Computed values

bare tungsten(110), reaction Mo(cht)(CO)3 → Mo(cht)(CO)2* + CO* (Mo(cht)(CO)3 = tricarbonyl(cycloheptatriene)molybdenum) at a full inhibitor layer of acetylacetone (enol) (bound by Hacac → C5H7O2* + ½ H2; 2.7 per nm²), slab cell with a surface area of 1.48 nm²; optB88-vdW//r²SCAN+rVV10 (remark: not checked against measurements; from a constrained structure, not a true saddle; other bonds change too; the top may be a constrained point on the way into the layer); transition-state energy (relative to the separated reactants): 1.54 eV; shift of the transition-state energy by the inhibitor (inhibited less uninhibited surface, each at its best site): 6.36 eV
methylated amorphous SiO2 (a model of SiOCH), with 2.8 Si-CH3 and 1.4 OH per nm², reaction O-H* + Ru(EtCp)2 → O-Ru(EtCp)* + EtCpH (Ru(EtCp)2 = bis(ethylcyclopentadienyl)ruthenium) at a full inhibitor layer of octylphosphonic acid (bound by OctPO3H2 + OH* → PC8H18O3* + H2O; 0.7 per nm²), 1.45 nm² cell; HSE06-D3(BJ)//r²SCAN+rVV10 (remark: not checked against measurements; one patch of a glass that a learned potential made; the slab may have a lower form); transition-state energy (relative to the separated reactants): 1.71 eV; activation barrier (from the adsorbed state): 2.72 eV; shift of the transition-state energy by the inhibitor (inhibited less uninhibited surface, each at its best site): 0.47 eV; reaction energy (from the separated reactants to the adsorbed products): 1.04 eV; reaction energy (from the separated reactants to the separated products): 2.32 eV